Relaxed structures from a DFT study of Ga on Si's site at the C core of the Lomer edge dislocation in SiC (F-43m)

They can include metastable forms and reference structures, such as a clean host or a free molecule. Learned potentials proposed many of the starting structures, and made any amorphous part.

The defect in the dipole's cell (C280GaSi279, charge -1), relaxed in r2SCAN:
560
Lattice="15.3561 -15.482 -1.5404 15.3562 15.482 1.5401 0 0 12.3218" pbc="T T T"
Si 15.311 -13.821 0
C 13.918 -12.653 0
C 16.97 -12.726 0
Si 15.748 -9.397 0
Si 18.828 -9.443 0
Si 12.738 -9.317 -0.001
Si 9.739 -9.205 -0.007
C 20.433 -8.355 0
C 14.281 -8.262 0.001
C 17.316 -8.305 0
C 8.187 -8.195 0.001
C 11.282 -8.192 0.012
Si 6.649 -5.165 0
Si 9.726 -5.165 0
Si 12.736 -5.072 0.001
Si 15.733 -4.989 0
Si 18.822 -4.949 0
Si 21.967 -4.88 0
Si 25.12 -4.88 0
C 8.187 -4.176 0
C 5.177 -4.059 0
C 11.197 -4.059 0
C 14.166 -3.905 0
C 17.216 -3.861 0
C 20.34 -3.793 0
C 26.747 -3.794 0
C 23.544 -3.696 0
Si 7.037 -1.04 0
Si 9.337 -1.04 0
Si 4.176 -0.679 0
Si 12.199 -0.679 0
Si 1.123 -0.583 0
Si 15.252 -0.583 0
Si 18.359 -0.515 0
Si 28.728 -0.515 0
Si 21.557 -0.357 0
Si 25.531 -0.357 0
C 15.066 -14.907 1.541
Si 14.069 -11.564 1.539
Si 17.121 -11.632 1.54
C 18.76 -10.562 1.54
C 15.664 -10.49 1.54
C 12.677 -10.373 1.541
Si 8.187 -7.187 1.537
Si 11.277 -7.181 1.544
Si 14.287 -7.195 1.541
Si 17.325 -7.193 1.54
Si 20.435 -7.205 1.54
Si 23.543 -7.209 1.54
C 6.64 -6.173 1.542
C 9.735 -6.173 1.542
C 12.783 -6.111 1.544
C 15.79 -6.081 1.541
C 18.868 -6.076 1.54
C 21.988 -6.038 1.54
Si 8.187 -3.175 1.54
Si 5.25 -3.017 1.54
Si 11.125 -3.018 1.54
Si 14.042 -2.822 1.54
Si 17.098 -2.759 1.54
Si 20.259 -2.666 1.54
Si 26.828 -2.666 1.54
Si 23.544 -2.537 1.54
C 6.771 -2.048 1.54
C 9.604 -2.048 1.54
C 3.929 -1.759 1.541
C 12.446 -1.759 1.54
C 15.466 -1.671 1.54
C 18.56 -1.613 1.54
C 28.527 -1.613 1.54
C 21.773 -1.484 1.539
C 25.315 -1.484 1.539
Si 6.233 1.434 1.54
Si 10.142 1.434 1.54
Si 3.046 1.596 1.54
Si 13.329 1.596 1.54
Si 16.42 1.661 1.541
Si 19.444 1.76 1.539
Si 27.643 1.761 1.539
C 8.187 2.408 1.54
C 4.78 2.655 1.54
C 11.595 2.654 1.54
C 14.761 2.756 1.54
C 17.813 2.829 1.54
C 20.699 3.049 1.54
C 26.388 3.049 1.54
Si 6.622 5.944 1.54
Si 9.753 5.944 1.54
Si 12.903 6.039 1.54
Si 15.983 6.085 1.54
Si 18.993 6.165 1.539
Si 21.992 6.277 1.533
C 8.187 7.109 1.54
C 11.298 7.127 1.54
C 14.415 7.177 1.541
C 17.449 7.22 1.542
Si 18.995 10.41 1.541
Si 12.909 10.533 1.54
Si 15.998 10.493 1.541
C 14.515 11.621 1.541
C 17.565 11.577 1.541
Si 22.26 2.086 1.554
Si 24.827 2.086 1.554
C 23.544 3.283 1.629
C 20.449 7.29 1.552
Si 15.309 -13.821 3.08
C 13.914 -12.653 3.081
C 16.967 -12.726 3.081
Si 15.745 -9.398 3.08
Si 18.826 -9.444 3.08
Si 12.734 -9.32 3.08
Si 9.729 -9.205 3.079
C 20.432 -8.355 3.08
C 14.276 -8.264 3.081
C 17.313 -8.306 3.08
C 8.187 -8.19 3.082
C 11.272 -8.202 3.083
Si 6.649 -5.161 3.08
Si 9.725 -5.161 3.08
Si 12.737 -5.069 3.082
Si 15.732 -4.989 3.081
Si 18.821 -4.949 3.08
Si 21.966 -4.881 3.08
Si 25.121 -4.881 3.08
C 8.187 -4.174 3.081
C 5.177 -4.056 3.081
C 11.197 -4.056 3.081
C 14.167 -3.903 3.082
C 17.216 -3.861 3.081
C 20.34 -3.794 3.08
C 26.748 -3.794 3.08
C 23.544 -3.697 3.08
Si 7.037 -1.04 3.08
Si 9.338 -1.04 3.08
Si 4.175 -0.678 3.081
Si 12.199 -0.678 3.081
Si 1.122 -0.583 3.081
Si 15.252 -0.583 3.081
Si 18.358 -0.516 3.081
Si 28.729 -0.516 3.081
Si 21.554 -0.372 3.085
Si 25.534 -0.372 3.085
C 5.896 0.377 3.08
C 10.478 0.376 3.081
C 2.798 0.514 3.081
C 13.577 0.514 3.081
C 16.665 0.575 3.081
C 19.761 0.67 3.081
C 27.326 0.67 3.081
C 22.724 1.046 3.095
C 24.363 1.046 3.095
Si 8.187 3.576 3.081
Si 4.906 3.76 3.081
Si 11.469 3.76 3.081
Si 14.61 3.849 3.08
Si 17.662 3.918 3.08
Si 20.616 4.101 3.077
Si 26.471 4.102 3.077
Si 23.544 4.286 3.094
C 6.596 4.782 3.081
C 9.778 4.782 3.081
C 12.971 4.92 3.081
C 16.066 4.992 3.081
C 19.054 5.109 3.081
C 22.012 5.277 3.083
C 25.075 5.277 3.083
Si 11.296 8.277 3.081
Si 14.406 8.288 3.081
Si 17.443 8.287 3.081
Si 20.454 8.301 3.084
C 9.742 9.444 3.081
C 12.863 9.405 3.081
C 15.941 9.4 3.081
C 18.948 9.371 3.085
Si 14.632 12.723 3.081
Si 17.688 12.661 3.081
C 16.265 13.812 3.081
C 15.065 -14.907 4.621
Si 14.069 -11.565 4.621
Si 17.12 -11.633 4.621
C 18.759 -10.562 4.621
C 15.663 -10.49 4.621
C 12.675 -10.374 4.621
Si 8.187 -7.182 4.621
Si 11.273 -7.185 4.621
Si 14.286 -7.196 4.621
Si 17.324 -7.194 4.621
Si 20.434 -7.205 4.621
Si 23.543 -7.209 4.621
C 6.64 -6.172 4.621
C 9.735 -6.172 4.621
C 12.779 -6.115 4.621
C 15.788 -6.082 4.621
C 18.867 -6.077 4.62
C 21.988 -6.039 4.62
Si 8.187 -3.174 4.621
Si 5.25 -3.016 4.621
Si 11.124 -3.016 4.621
Si 14.043 -2.82 4.621
Si 17.098 -2.759 4.621
Si 20.257 -2.671 4.622
Si 26.83 -2.671 4.622
Si 23.544 -2.542 4.622
C 6.771 -2.047 4.621
C 9.604 -2.047 4.621
C 3.929 -1.758 4.621
C 12.446 -1.758 4.621
C 15.466 -1.67 4.621
C 18.56 -1.614 4.621
C 28.527 -1.614 4.621
C 21.77 -1.492 4.624
C 25.318 -1.492 4.624
Si 6.232 1.434 4.621
Si 10.142 1.434 4.621
Si 3.045 1.597 4.621
Si 13.33 1.597 4.621
Si 16.422 1.661 4.621
Si 19.444 1.757 4.62
Si 27.643 1.758 4.62
Si 22.259 2.082 4.621
Si 24.828 2.082 4.621
C 8.187 2.408 4.621
C 4.779 2.655 4.621
C 11.596 2.654 4.621
C 14.763 2.756 4.621
C 17.817 2.829 4.621
C 20.703 3.047 4.62
C 26.384 3.047 4.62
C 23.544 3.322 4.635
Si 6.621 5.944 4.621
Si 9.753 5.944 4.621
Si 12.904 6.038 4.621
Si 15.986 6.084 4.62
Si 18.997 6.162 4.62
Si 22.002 6.277 4.619
C 8.187 7.109 4.621
C 11.299 7.127 4.621
C 14.417 7.176 4.621
C 17.454 7.218 4.621
C 20.459 7.28 4.623
Si 18.994 10.414 4.622
Si 12.91 10.532 4.621
Si 15.998 10.493 4.621
C 14.515 11.621 4.621
C 17.564 11.579 4.622
Si 15.309 -13.821 6.161
C 13.914 -12.653 6.161
C 16.967 -12.726 6.161
Si 15.745 -9.398 6.161
Si 18.826 -9.443 6.161
Si 12.734 -9.32 6.162
Si 9.729 -9.205 6.163
C 20.432 -8.355 6.161
C 14.276 -8.264 6.161
C 17.313 -8.305 6.161
C 8.187 -8.19 6.16
C 11.272 -8.202 6.159
Si 6.649 -5.161 6.161
Si 9.725 -5.161 6.161
Si 12.737 -5.069 6.16
Si 15.732 -4.989 6.161
Si 18.82 -4.951 6.161
Si 21.966 -4.883 6.161
Si 25.121 -4.883 6.161
C 8.187 -4.174 6.161
C 5.177 -4.056 6.161
C 11.197 -4.057 6.161
C 14.166 -3.903 6.16
C 17.216 -3.862 6.161
C 20.338 -3.798 6.161
C 26.75 -3.798 6.161
C 23.544 -3.7 6.161
Si 7.037 -1.039 6.162
Si 9.338 -1.04 6.162
Si 4.175 -0.678 6.161
Si 12.199 -0.678 6.161
Si 1.122 -0.583 6.161
Si 15.253 -0.583 6.161
Si 18.359 -0.517 6.161
Si 28.729 -0.516 6.161
Si 21.553 -0.369 6.161
Si 25.534 -0.369 6.161
C 5.896 0.377 6.161
C 10.479 0.376 6.161
C 2.797 0.514 6.161
C 13.577 0.514 6.161
C 16.666 0.575 6.161
C 19.762 0.67 6.161
C 27.325 0.67 6.161
C 22.725 1.062 6.161
C 24.362 1.062 6.161
Si 8.187 3.576 6.161
Si 4.906 3.76 6.161
Si 11.469 3.76 6.161
Si 14.611 3.849 6.161
Si 17.662 3.917 6.161
Si 20.614 4.099 6.161
Si 26.473 4.099 6.161
Si 23.543 4.288 6.161
C 6.596 4.782 6.161
C 9.779 4.782 6.161
C 12.971 4.92 6.161
C 16.068 4.992 6.161
C 19.055 5.108 6.161
C 22.013 5.274 6.161
C 25.074 5.274 6.161
Si 11.297 8.277 6.161
Si 14.407 8.288 6.161
Si 17.445 8.286 6.161
Si 20.458 8.297 6.161
C 9.743 9.443 6.161
C 12.864 9.404 6.161
C 15.943 9.4 6.161
C 18.951 9.368 6.161
Si 14.633 12.723 6.161
Si 17.688 12.662 6.161
C 16.265 13.813 6.161
C 15.066 -14.907 7.701
Si 14.069 -11.564 7.702
Si 17.121 -11.632 7.702
C 18.76 -10.562 7.701
C 15.664 -10.49 7.701
C 12.677 -10.373 7.701
Si 8.187 -7.187 7.705
Si 11.277 -7.181 7.698
Si 14.287 -7.195 7.701
Si 17.325 -7.194 7.701
Si 20.435 -7.205 7.701
Si 23.543 -7.209 7.701
C 6.64 -6.173 7.7
C 9.735 -6.174 7.7
C 12.783 -6.111 7.697
C 15.789 -6.082 7.701
C 18.867 -6.077 7.701
C 21.988 -6.039 7.702
Si 8.187 -3.175 7.702
Si 5.25 -3.017 7.702
Si 11.125 -3.018 7.702
Si 14.042 -2.822 7.701
Si 17.098 -2.759 7.701
Si 20.257 -2.671 7.7
Si 26.83 -2.671 7.7
Si 23.544 -2.542 7.7
C 6.771 -2.048 7.702
C 9.604 -2.048 7.702
C 3.929 -1.759 7.702
C 12.446 -1.759 7.701
C 15.466 -1.671 7.701
C 18.56 -1.614 7.701
C 28.527 -1.615 7.701
C 21.769 -1.492 7.698
C 25.318 -1.492 7.698
Si 6.232 1.434 7.702
Si 10.142 1.434 7.702
Si 3.045 1.597 7.702
Si 13.33 1.597 7.702
Si 16.422 1.661 7.702
Si 19.444 1.757 7.702
Si 27.643 1.758 7.702
Si 22.259 2.082 7.701
Si 24.828 2.082 7.701
C 8.187 2.408 7.701
C 4.779 2.655 7.702
C 11.596 2.655 7.702
C 14.763 2.756 7.702
C 17.817 2.829 7.702
C 20.703 3.047 7.702
C 26.384 3.047 7.702
C 23.544 3.322 7.687
Si 6.621 5.944 7.701
Si 9.753 5.944 7.701
Si 12.904 6.038 7.701
Si 15.986 6.084 7.702
Si 18.997 6.162 7.702
Si 22.002 6.277 7.703
C 8.187 7.109 7.701
C 11.299 7.127 7.701
C 14.417 7.176 7.701
C 17.454 7.218 7.701
C 20.459 7.28 7.699
Si 18.994 10.413 7.7
Si 12.911 10.53 7.701
Si 15.999 10.493 7.701
C 14.515 11.62 7.701
C 17.564 11.579 7.7
Si 15.311 -13.821 9.241
C 13.918 -12.653 9.241
C 16.97 -12.726 9.241
Si 15.748 -9.397 9.242
Si 18.828 -9.443 9.242
Si 12.738 -9.317 9.243
Si 9.739 -9.205 9.249
C 20.433 -8.355 9.242
C 14.281 -8.262 9.24
C 17.316 -8.305 9.241
C 8.187 -8.195 9.241
C 11.282 -8.192 9.23
Si 6.649 -5.165 9.242
Si 9.726 -5.165 9.242
Si 12.736 -5.072 9.241
Si 15.732 -4.989 9.241
Si 18.821 -4.95 9.242
Si 21.966 -4.881 9.242
Si 25.121 -4.881 9.242
C 8.187 -4.177 9.242
C 5.177 -4.059 9.242
C 11.197 -4.059 9.241
C 14.166 -3.905 9.241
C 17.216 -3.861 9.241
C 20.34 -3.794 9.242
C 26.748 -3.794 9.242
C 23.544 -3.697 9.242
Si 7.037 -1.04 9.242
Si 9.338 -1.04 9.242
Si 4.175 -0.679 9.242
Si 12.199 -0.679 9.242
Si 1.123 -0.584 9.242
Si 15.252 -0.584 9.241
Si 18.358 -0.516 9.241
Si 28.729 -0.516 9.241
Si 21.554 -0.372 9.237
Si 25.534 -0.372 9.237
C 5.896 0.376 9.242
C 10.478 0.376 9.242
C 2.798 0.514 9.242
C 13.577 0.514 9.242
C 16.664 0.575 9.241
C 19.761 0.669 9.241
C 27.326 0.67 9.241
C 22.724 1.046 9.227
C 24.363 1.045 9.227
Si 8.187 3.576 9.242
Si 4.906 3.76 9.242
Si 11.469 3.76 9.242
Si 14.61 3.849 9.242
Si 17.662 3.918 9.243
Si 20.616 4.101 9.245
Si 26.471 4.101 9.245
Si 23.544 4.286 9.228
C 6.596 4.782 9.242
C 9.778 4.782 9.242
C 12.971 4.92 9.242
C 16.066 4.992 9.242
C 19.054 5.109 9.241
C 22.012 5.276 9.239
C 25.075 5.277 9.239
Si 11.296 8.277 9.242
Si 14.406 8.288 9.242
Si 17.444 8.287 9.241
Si 20.454 8.301 9.238
C 9.743 9.443 9.242
C 12.864 9.405 9.242
C 15.941 9.4 9.241
C 18.948 9.371 9.237
Si 14.633 12.723 9.241
Si 17.689 12.66 9.241
C 16.265 13.811 9.241
C 23.544 3.283 10.693
C 15.066 -14.907 10.782
Si 14.081 -11.563 10.782
Si 17.126 -11.632 10.782
C 18.764 -10.561 10.782
C 15.674 -10.489 10.782
C 12.701 -10.373 10.782
Si 8.187 -7.192 10.782
Si 11.275 -7.189 10.782
Si 14.288 -7.196 10.782
Si 17.326 -7.193 10.782
Si 20.435 -7.205 10.782
Si 23.543 -7.209 10.782
C 6.64 -6.177 10.782
C 9.735 -6.177 10.782
C 12.781 -6.115 10.782
C 15.79 -6.082 10.782
C 18.868 -6.076 10.782
C 21.989 -6.038 10.782
Si 8.187 -3.176 10.782
Si 5.25 -3.018 10.782
Si 11.125 -3.018 10.782
Si 14.042 -2.822 10.782
Si 17.098 -2.759 10.782
Si 20.259 -2.666 10.782
Si 26.828 -2.666 10.782
Si 23.544 -2.537 10.782
C 6.771 -2.049 10.782
C 9.604 -2.049 10.782
C 3.929 -1.759 10.782
C 12.446 -1.759 10.782
C 15.465 -1.671 10.782
C 18.56 -1.613 10.782
C 28.527 -1.613 10.782
C 21.772 -1.484 10.782
C 25.315 -1.484 10.782
Si 6.233 1.434 10.782
Si 10.142 1.434 10.782
Si 3.046 1.596 10.782
Si 13.329 1.596 10.782
Si 16.42 1.661 10.782
Si 19.444 1.76 10.783
Si 27.643 1.76 10.782
Si 22.261 2.086 10.768
Si 24.827 2.086 10.768
C 8.187 2.408 10.782
C 4.78 2.655 10.782
C 11.595 2.654 10.782
C 14.761 2.756 10.782
C 17.813 2.829 10.782
C 20.699 3.049 10.782
C 26.388 3.049 10.782
Si 6.622 5.944 10.782
Si 9.753 5.944 10.782
Si 12.903 6.039 10.782
Si 15.983 6.085 10.782
Si 18.993 6.165 10.783
Si 21.992 6.277 10.789
C 8.187 7.109 10.782
C 11.298 7.127 10.782
C 14.415 7.177 10.782
C 17.449 7.22 10.781
C 20.449 7.29 10.77
Si 18.995 10.41 10.781
Si 12.91 10.532 10.782
Si 15.998 10.493 10.782
C 14.515 11.621 10.782
C 17.565 11.577 10.782
C 5.896 0.376 12.322
C 10.478 0.376 12.322
C 2.798 0.514 12.322
C 13.576 0.514 12.322
C 16.664 0.575 12.322
C 19.761 0.671 12.322
C 27.326 0.672 12.322
C 22.726 1.075 12.322
C 24.361 1.075 12.322
Si 8.187 3.576 12.322
Si 4.908 3.76 12.322
Si 11.467 3.76 12.322
Si 14.604 3.849 12.322
Si 17.65 3.919 12.322
Si 20.603 4.114 12.322
Si 26.485 4.114 12.322
Ga 23.544 4.296 12.322
C 6.597 4.782 12.322
C 9.777 4.782 12.322
C 12.967 4.92 12.322
C 16.057 4.993 12.322
C 19.03 5.109 12.322
C 21.922 5.328 12.322
C 25.166 5.329 12.322
Si 11.296 8.277 12.322
Si 14.405 8.288 12.322
Si 17.443 8.286 12.322
Si 20.456 8.292 12.322
C 9.742 9.444 12.322
C 12.863 9.405 12.322
C 15.941 9.4 12.322
C 18.95 9.367 12.322
Si 14.633 12.723 12.322
Si 17.689 12.66 12.322
C 16.265 13.811 12.322
